DFT-r2SCAN predicts that a (021)-oriented NdMnB4 surface in Pbam has an E_surf of 2.13 J m-2. r2SCAN+rVV10 gives Sr3Ge2N2 in P21/m a shear modulus of 34 GPa and a Young modulus of 85 GPa. r2SCAN+rVV10 predicts that Ca4CoHf5Ti5TaO28 in P1 has a formation energy per atom of -3.46 eV/atom. G₀W₀@r2SCAN gives Nd4O5Se in P-3m1 (gap: G0W0) (remark: 4f levels left out) a theoretical lowest direct QP bandgap (G0W0, before subtracting the exciton binding energy) of 4.30 eV. PET-MAD, in a cluster expansion on structures that the potential relaxed and DFT didn't gives GeSeS in P21/c (pair: S Se) an antisite fraction at 1000 K from an MLIP-based cluster expansion of 50 % and an energy of ordering from the cluster expansion of a machine-learned force field of -2 meV per atom. DFT-r2SCAN gives a (221)-oriented Nb6InSb surface in Pm-3 an E_surf of 2.04 J m-2. r2SCAN+rVV10 predicts that La3AlO in Pm-3m has a V/N of 25.3 Å³ per atom. r2SCAN+U predicts that Fe2CrTi2O8 in Pc has a theoretical energy gap of 1.28 eV.